Calculated properties

At the r2SCAN meta-GGA level, GaMnV6 (Pm-3, no. 200) shows a net spin moment of 0.02 μB per atom. According to r2SCAN, for the best-conducting or the mean polarisation, Y5Sb3 (P63/mcm, no. 193) (remark: above a zero of ε1 at 0.90 eV that is too damped to count) has a lowest plasmon resonance energy (max-conductivity or avg. polarization) of 14.80 eV. According to r2SCAN meta-GGA, Pr2Co2GaC (Immm) has a volume per atom of 18.5 Å³ per atom. According to r2SCAN, from the Fermi surface, SrRh4Si3 (P4/mmm) has a mean plasma frequency of 4.26 eV. At the r2SCAN+rVV10 level, In3AsS2 (Pmn21, no. 31) shows a D_calc of 4.71 g cm⁻³, an energy above the convex hull of competing phases of 61 meV per atom and an E_coh per atom of 3.39 eV atom⁻¹. At the r2SCAN, for the best-conducting or the mean polarisation level, 1T-TaTe2 (P-3m1) (remark: above a zero of ε1 at 2.10 eV that is too damped to count) shows a lowest plasmon resonance energy (max-conductivity or avg. polarization) of 18.65 eV. At the r2SCAN meta-GGA level, Ni4ZrP2 (P42/mnm, no. 136) shows a line resistivity at 8 nm linewidth and 300 K (square cross-section, r2SCAN with any spin-orbit coupling correction) of 48.8 μΩ-cm, an electron Drude lifetime τ_D at T = 300 K from r2SCAN, with spin–orbit correction if any of 10.1 fs, a ρ_ph(77 K) from Ziman's formula (r2SCAN, with any SOC correction) of 5.14 μΩ-cm, a plasma frequency (r2SCAN, with any SOC correction) of 3.35 eV, a r2SCAN phonon-limited temperature coefficient of resistivity α at 300 K with any correction for spin-orbit coupling of 0.384 % per K and a resistivity along the most resistive direction divided by that along the least resistive (r²SCAN, any spin-orbit correction included) of 1.27. According to r2SCAN meta-GGA, strontium digallide (SrGa2) (P6/mmm, no. 191) has a Raman shift of the strongest line above 50 cm⁻¹ of 223 1/cm and a maximum phonon frequency ω_max at the Gamma point (no NAC) of 223 1/cm.